Q: What does DFT-HSE06 give for tetragonal SnPb2SrTe4 (P4/mmm, no. 123)?
A: The theoretical band gap is 1.08 eV.